DFT results

[DFT-r2SCAN] Al_Ni substitutional defect at the (011) twin boundary of MnP-type NiSi, areal solute density 3.01 atoms/nm²: shortest aluminum-nickel distance = 2.48 Å, shortest aluminum-silicon distance = 2.49 Å, Bader charge of the Al solute = 2.05 e, extra boundary-normal displacement of the grains compared with the clean boundary (positive = expansion) = 0.22 Å